## GdLa₃O [Cmmm], gadolinium-site scandium, 1 in 6
r2SCAN results
ΔE_sub: 0.0 eV

## Y₂RuNi₃Ga₄ [P-4m2], gallium-site zinc (site 2 of 3), 1 in 16
r2SCAN results
ΔE_sub: 0.6 eV

## YVO4 [I41/amd], Ni substituting for V, 1 in 8
LDA results
remark: doubtful: it includes the strain energy of another functional's geometry
ΔE_sub: 9.6 eV

## pyroxene-type BiGaO₃, bismuth-site cadmium, 1 in 8
PET-OMat-S+D3(BJ) (machine-learned potential) results
ΔE_sub: 1.6 eV

## InAl₅P₄Sb₂ [P3m1], aluminum-site tin (site 1 of 5), 1 in 15
optB88-vdW results
remark: doubtful: it includes the strain energy of another functional's geometry
ΔE_sub: 1.9 eV

## orthorhombic CaTiO3 [Pnma], Sc substituting for Ti, 1 in 8
PBEsol results
remark: doubtful
ΔE_sub: 2.0 eV

## chalcopyrite CdSnAs₂ [I-42d], cadmium-site molybdenum, 1 in 8
HSE06 results
ΔE_sub: 2.4 eV

## Ba2Pd6AlAs [R-3m], In substituting for Al, 1 in 4
vdW-DF2 results
remark: doubtful: it includes the strain energy of another functional's geometry
ΔE_sub: 1.3 eV